ωB97M-V//ωB97X-D3(BJ) gives gaseous CoCl2(thf) (name: dichloro(tetrahydrofuran)cobalt) a Co 3d share of the extra electron's orbital in the fragmented anion of 68 %, a Co 4s share of the extra electron's orbital in the fragmented anion of 29 % and a root-mean-square radius of the extra electron's orbital in the fragmented anion of 1.3 Å.